Calculated properties

When silver(II) disulfate (P-1, No. 2) is calculated with DFT-r2SCAN, the mean atomic volume is 15 Å3/atom.